Simulation summary

We ran r2SCAN+rVV10 on RbH2SeI (space group Pmma, no. 51) and found that its shear modulus is 5 GPa and its Young's modulus is 12 GPa.
When TiV3C4 (space group R-3m, no. 166) is calculated with r2SCAN meta-GGA, the shear modulus is 222 GPa and the Young's modulus is 536 GPa.
When La2Ti2O7 (space group Cmc21) is calculated with r2SCAN meta-GGA, the shear modulus is 71 GPa and the Young's modulus is 183 GPa.
When TlFeO2 (space group P2_1, no. 4) is calculated with r2SCAN+rVV10, the shear modulus is 18 GPa and the Young's modulus is 46 GPa.
When LiZn3Sb5 (space group P-43m, no. 215) is calculated with r2SCAN+D4, the shear modulus is 20 GPa and the Young's modulus is 53 GPa.
When Ti2C (space group R-3m) is calculated with r2SCAN meta-GGA, the shear modulus is 68 GPa and the Young's modulus is 176 GPa.
When CuMn(CO3)2 (space group P-1, no. 2) is calculated with r2SCAN+U, the shear modulus is 48 GPa and the Young's modulus is 126 GPa.
When WCo4Pd5 (space group Cmmm) is calculated with r2SCAN meta-GGA, the shear modulus is 71 GPa and the Young's modulus is 191 GPa.
We ran r2SCAN+rVV10 on BiSb (space group C2/m) and found that its shear modulus is 13 GPa and its Young's modulus is 33 GPa.
We ran r2SCAN+rVV10 on AsTe3 (space group Ia-3d, no. 230) and found that its shear modulus is 12 GPa and its Young's modulus is 34 GPa.
When CaCuO2 (space group I4_1/amd, no. 141) is calculated with r2SCAN+U, the shear modulus is 64 GPa and the Young's modulus is 167 GPa.
When MnHfN2 (space group P3m1, no. 156) is calculated with r2SCAN meta-GGA, the shear modulus is 81 GPa and the Young's modulus is 211 GPa.
When NiCrO3 (space group P-1, no. 2) is calculated with r2SCAN+U, the shear modulus is 100 GPa and the Young's modulus is 257 GPa.
We ran r2SCAN+rVV10 on As4Te4 (space group P21/c) and found that its shear modulus is 10 GPa and its Young's modulus is 24 GPa.
As measured, MgSiO3 (orthorhombic) has a shear modulus of 75.67 GPa (single crystal, 298 K, Hill average from single-crystal elastic constants, Brillouin scattering). As measured, MgSiO3 (phase not stated) has a Young's modulus of 90 GPa (ceramic). When MgSiO3 (magnesium metasilicate) (space group P2_1/c, no. 14) is calculated with r2SCAN meta-GGA, the shear modulus is 46 GPa and the Young's modulus is 115 GPa.
Measurements on Ca2SiO4 (phase not stated) find a Young's modulus of 140 GPa. When Ca2SiO4 (space group Pna21) is calculated with r2SCAN meta-GGA, the shear modulus is 45 GPa and the Young's modulus is 116 GPa.
We ran r2SCAN meta-GGA on LiCa2CuSeS2 (space group R3m, no. 160) and found that its shear modulus is 41 GPa and its Young's modulus is 100 GPa.
When K2Cu2TiTe4 (space group P42/mcm) is calculated with r2SCAN meta-GGA, the shear modulus is 13 GPa and the Young's modulus is 33 GPa.
We ran r2SCAN meta-GGA on NiPd5In2 (space group P4/mmm) and found that its shear modulus is 53 GPa and its Young's modulus is 143 GPa.
When Zr5Pb3Si (space group P6_3/mcm, no. 193) is calculated with r2SCAN meta-GGA, the shear modulus is 71 GPa and the Young's modulus is 175 GPa.
When LiMnTaS3 (space group P3m1, no. 156) is calculated with r2SCAN meta-GGA, the shear modulus is 41 GPa and the Young's modulus is 104 GPa.
When Ba(VO)2(PO4)2·4H2O (space group P-1) is calculated with r2SCAN+U, the shear modulus is 40 GPa and the Young's modulus is 102 GPa.
When TcSi2 (space group I4/mmm, no. 139) is calculated with r2SCAN meta-GGA, the shear modulus is 125 GPa and the Young's modulus is 316 GPa.
We ran r2SCAN meta-GGA on Bi3ScIr4O14 (space group R-3m, no. 166) and found that its shear modulus is 95.7 GPa and its Young's modulus is 249 GPa.
We ran r2SCAN meta-GGA on ScTaB4 (space group Immm, no. 71) and found that its shear modulus is 256.4 GPa and its Young's modulus is 579 GPa.
We ran r2SCAN+U on Sc2V3O6 (space group Pnma) and found that its shear modulus is 93 GPa and its Young's modulus is 233 GPa.
When NiOs2O6 (space group P4_2/mnm, no. 136) is calculated with r2SCAN meta-GGA, the shear modulus is 99 GPa and the Young's modulus is 260 GPa.
When Co2Fe6VO8(PO4)3 (space group C2) is calculated with r2SCAN+U, the shear modulus is 64 GPa and the Young's modulus is 167 GPa.
When LuVO3 (space group Pnma, no. 62) is calculated with r2SCAN+U, the shear modulus is 95 GPa and the Young's modulus is 248 GPa.
When Y2Cu2O5 (space group P2_1/m, no. 11) is calculated with r2SCAN+U, the shear modulus is 49 GPa and the Young's modulus is 130 GPa.
We ran r2SCAN meta-GGA on Cr4MnAl2 (space group I4/mmm, no. 139) and found that its shear modulus is 106 GPa and its Young's modulus is 239 GPa.
We ran r2SCAN meta-GGA on Li2NiN (space group P-3m1, no. 164) and found that its shear modulus is 43 GPa and its Young's modulus is 110 GPa.